* CdTe (space group F-43m), in biaxial tension in (110), equal strains in the plane, free along its normal: r2SCAN (remark: past the first instability in r2SCAN) distance between the Cd-Te neighbours that the load stretches most (at 12% biaxial strain) 3.116 Å, distance between the Cd-Te neighbours that the load stretches most (at 14% biaxial strain) 3.189 Å, distance between the Cd-Te neighbours that the load stretches most (at 16% biaxial strain) 3.273 Å, distance between the Cd-Te neighbours that the load stretches most (at 18% biaxial strain) 3.368 Å